First-principles data

alpha-iron; DFT (r2SCAN); density of states N(E) averaged over approximately E<sub>F</sub> ± 0.2 eV: 0.719 states/eV per atom; ⟨v<sub>F</sub>⟩: 4.362 10⁵ m/s; electron spin polarization in an energy window around E<sub>F</sub>: -45.22 %; largest local magnetic moment (spin contribution): 2.661 Bohr magnetons; vs lab value: ordered moment 2.22 μB (bcc, for Fe, polarised neutron diffraction)